compound, space group, functional, formation enthalpy [eV atom⁻¹]
hexagonal SnAgAu2, "P-6m2, no. 187", PET-OMat-S (machine-learned potential), -0.06
cubic InB3P4, "P-43m, no. 215", rSCAN, 0.00
MoNbSi, P3m1, MACE-MPA-0 (machine-learned potential), 0.06
hexagonal MoZrC2, "P-6m2, no. 187", PBEsol, -0.47